Computed values

BaZnAsH (space group P3m1); DFT (PBEsol); elastic constant C33: 68.39 GPa; elastic constant C44: 42.43 GPa; Poisson's ratio (Hill average): 0.215; longitudinal speed of sound in a polycrystal: 4.215 km/s; transverse speed of sound in a polycrystal: 2.541 km/s; elastic Debye temperature: 309.0 K
Zr2Pd2Ag2InAl (space group P-4m2); DFT (PBEsol); elastic constant C33: 152.0 GPa; elastic constant C44: 63.76 GPa; Poisson's ratio (Hill average): 0.398; longitudinal speed of sound in a polycrystal: 4.534 km/s; transverse speed of sound in a polycrystal: 1.868 km/s; elastic Debye temperature: 242.6 K
CdRu2Al3 (space group P4/mmm); DFT (PBEsol); elastic constant C33: 145.0 GPa; elastic constant C44: 77.25 GPa; Poisson's ratio (Hill average): 0.258; longitudinal speed of sound in a polycrystal: 5.667 km/s; transverse speed of sound in a polycrystal: 3.237 km/s; elastic Debye temperature: 436.4 K
Ni2AuIn (space group P4/mmm); DFT (PBEsol); elastic constant C33: 208.1 GPa; elastic constant C44: 98.51 GPa; Poisson's ratio (Hill average): 0.326; longitudinal speed of sound in a polycrystal: 4.537 km/s; transverse speed of sound in a polycrystal: 2.304 km/s; elastic Debye temperature: 317.9 K
chalcopyrite CuInS2; r2SCAN meta-GGA; elastic constant C33: 97.00 GPa; elastic constant C44: 39.74 GPa; Poisson's ratio (Hill average): 0.335; longitudinal speed of sound in a polycrystal: 4.809 km/s; transverse speed of sound in a polycrystal: 2.394 km/s; elastic Debye temperature: 289.0 K; vs lab value: Debye temperature 273 K (roquesite, extrapolated to 0 K)
Ca5Mg (space group P4/mmm); DFT (PBEsol); elastic constant C33: 21.15 GPa; elastic constant C44: 16.51 GPa; Drude plasma energy (mean over directions): 3.691 eV; Drude plasma energy (in the basal plane): 3.751 eV; Drude plasma energy (along c): 3.567 eV; resistivity times mean free path, ρλ (mean over directions): 15.58 10⁻¹⁶ Ω m²
Ta2SiC (space group P6_3/mmc); HSE06 hybrid DFT; elastic constant C33: 391.1 GPa; elastic constant C44: 224.0 GPa; Poisson's ratio (Hill average): 0.281; longitudinal speed of sound in a polycrystal: 5.770 km/s; transverse speed of sound in a polycrystal: 3.184 km/s; elastic Debye temperature: 442.2 K
Sr2CuO2Cl (space group R-3m); DFT (PBEsol); elastic constant C33: 84.68 GPa; elastic constant C44: 17.21 GPa; Poisson's ratio (Hill average): 0.340; longitudinal speed of sound in a polycrystal: 4.502 km/s; transverse speed of sound in a polycrystal: 2.215 km/s; elastic Debye temperature: 268.9 K
SnGeIn2S5 (space group R3m); r2SCAN+rVV10; elastic constant C33: 25.92 GPa; elastic constant C44: 15.24 GPa; Poisson's ratio (Hill average): 0.289
ZrCuGa (space group P-6m2); HSE06 hybrid DFT; elastic constant C33: 204.0 GPa; elastic constant C44: 101.0 GPa; Poisson's ratio (Hill average): 0.225; longitudinal speed of sound in a polycrystal: 5.676 km/s; transverse speed of sound in a polycrystal: 3.383 km/s; elastic Debye temperature: 436.6 K
Na3ClF2 (space group P-3m1); DFT (PBEsol); elastic constant C33: 61.66 GPa; elastic constant C44: 26.77 GPa; Poisson's ratio (Hill average): 0.248; longitudinal speed of sound in a polycrystal: 5.170 km/s; transverse speed of sound in a polycrystal: 2.992 km/s; elastic Debye temperature: 397.9 K
Ta2W2S7Se (space group P3m1); rVV10; elastic constant C33: 58.78 GPa; elastic constant C44: 9.45 GPa; Poisson's ratio (Hill average): 0.271
CaSr2Sb2 (space group P-3m1); DFT-LDA; elastic constant C33: 55.31 GPa; elastic constant C44: 21.29 GPa; Poisson's ratio (Hill average): 0.315; longitudinal speed of sound in a polycrystal: 3.596 km/s; transverse speed of sound in a polycrystal: 1.869 km/s; elastic Debye temperature: 191.6 K
ScIr2Ga2 (space group I4/mmm); HSE06 hybrid DFT; elastic constant C33: 241.0 GPa; elastic constant C44: 21.20 GPa; Poisson's ratio (Hill average): 0.380; longitudinal speed of sound in a polycrystal: 4.366 km/s; transverse speed of sound in a polycrystal: 1.922 km/s; elastic Debye temperature: 251.6 K
RuPt2Al4 (space group R-3m); DFT (PBEsol); elastic constant C33: 299.5 GPa; elastic constant C44: 82.28 GPa; Poisson's ratio (Hill average): 0.284; longitudinal speed of sound in a polycrystal: 5.596 km/s; transverse speed of sound in a polycrystal: 3.075 km/s; elastic Debye temperature: 413.8 K
AsScSeTe2 (space group R-3m); rVV10; elastic constant C33: 42.74 GPa; elastic constant C44: 15.39 GPa; Poisson's ratio (Hill average): 0.261